Simulation summary

In experiments on Ba2ScSbO6 (tetragonal), the density is 6.54 g/cm³. r²SCAN+U gives double perovskite Ba2ScSbO6 a density of 6.42 g/cm³ and an energy above the convex hull of competing phases of -126 meV/atom.
HSE06 hybrid DFT gives rhombohedral Mg1 Sb2 Te4 [R-3m] a calculated lowest direct bandgap of 0.77 eV and a calculated band gap in the presence of spin-orbit coupling of 0.46 eV.
r²SCAN, with independent particles predicts that orthorhombic Ag1 Cu4 Sr1 [Cmmm] has a thin-film extinction coefficient (k) at λ = 248 nm of 1.59 and a thin-film refractive index (n) at λ = 248 nm of 1.18.
Experiment gives HgSe (sphalerite, F-43m) a formation enthalpy of -58.6 kJ/mol. r2SCAN meta-GGA predicts that wurtzite HgSe has an E_form of -0.25 eV/atom.
Boltzmann equation in r²SCAN predicts that LaY3O6 [Ia-3] has a fraction of the phonon thermal conductivity carried by interband tunneling at room temperature (r2SCAN BTE) of 9.09 %, a max/min LTC anisotropy at room temperature (DFT-r2SCAN + BTE) of 1.00, a r2SCAN BTE phonon thermal conductivity κph in the direction of poorest heat conduction at room temperature of 7.07 W m⁻¹ K⁻¹, a mean relative spectral width of the phonon modes at room temperature from Boltzmann transport theory at the r²SCAN level of 1.73 %, a lattice thermal conductivity (κxx + κyy + κzz)/3 at room temperature (r2SCAN, BTE) of 7.07 W m⁻¹ K⁻¹ and a r²SCAN κl,avg at room temperature and grain size d = 20 nm of 2.37 W m⁻¹ K⁻¹.
r²SCAN+rVV10 with the gap of G0W0 from r²SCAN, with independent particles predicts that ScSbO4 [Cmmm] (gap: G0W0, wavelength: 193, period: 100, width: 30, height: 150) has a thin-film refractive index (n) at λ = 193 nm of 2.29 and a thin-film extinction coefficient (k) at λ = 193 nm of 0.16.
HSE06, of the electrons alone, at long wavelengths gives tetragonal Ba1 Dy2 S4 [I4_1/amd] a double refraction of 0.052 and an index of refraction (n) of 2.213.
r2SCAN meta-GGA gives hexagonal C2 Ga1 Zr3 [P6_3/mmc] a density of 6.47 g/cm³.
r2SCAN meta-GGA gives tetragonal In3 S6 Sc1 [I4_1/amd] a bulk modulus B0 of 58 GPa.
r2SCAN meta-GGA predicts that tetragonal Cu1 In5 S8 [P-42m] has a net spin moment of 0.00 Bohr magnetons per atom.
Boltzmann equation in r²SCAN gives rhombohedral Cd1 In1 P1 Se1 [R3m] (temperature: 300, grain: 50) a lattice thermal conductivity (κxx + κyy + κzz)/3 at room temperature (r2SCAN, BTE) of 10.68 W m⁻¹ K⁻¹, a r2SCAN BTE phonon thermal conductivity κph in the direction of poorest heat conduction at room temperature of 9.89 W m⁻¹ K⁻¹, a max/min LTC anisotropy at room temperature (DFT-r2SCAN + BTE) of 1.12, a mean relative spectral width of the phonon modes at room temperature from Boltzmann transport theory at the r²SCAN level of 1.43 %, a fraction of the phonon thermal conductivity carried by interband tunneling at room temperature (r2SCAN BTE) of 0.47 % and an orientationally averaged lattice thermal conductivity κ_lat for 50 nm grains at room temperature from the Boltzmann transport equation with r2SCAN of 3.52 W m⁻¹ K⁻¹.
r2SCAN meta-GGA gives the (113) surface of Mn2Pd9Sb [P4/mmm] a specific surface energy of 1.35 J/m2.
r2SCAN meta-GGA predicts that tetragonal Hf3 Ru2 [I4/mmm] has a shear modulus of 95 GPa and a modulus of elasticity in tension of 242 GPa.
r2SCAN meta-GGA predicts that rhombohedral C3 Ga4 [R-3m] has a bulk modulus B0 of 149 GPa.
r2SCAN meta-GGA gives alpha-BaZn2As2 [Pnma] a LTC in the direction of easiest heat flow at room temperature from the phonon Boltzmann equation at the r2SCAN level of 2.95 W m⁻¹ K⁻¹ and a r2SCAN gain in phonon thermal conductivity at room temperature with all elements monoisotopic of 0.8 %.
As measured, BaMoO4 (I41/a) has a formation enthalpy of -1516.3 kJ/mol, or -2.6192 eV/atom (tetragonal, 298 K). HSE06 hybrid DFT predicts that scheelite-type BaMoO4 has an E_form of -2.58 eV/atom.